Calculated properties

Calculations on trigonal HgCr2O7 in P32 with r2SCAN+rVV10 yield a gap slope with pressure of -63.5 meV/GPa, a theoretical gap slope with log volume of 2.09 eV, a theoretical least direct gap slope with log volume of 1.12 eV and a hydrostatic bulk modulus of 33.0 GPa.
Calculations on tetragonal SrCuMg30O32 in P4/mmm with r²SCAN yield a gap slope with pressure of 2.6 meV/GPa, a theoretical gap slope with log volume of -0.43 eV and a hydrostatic bulk modulus of 162 GPa.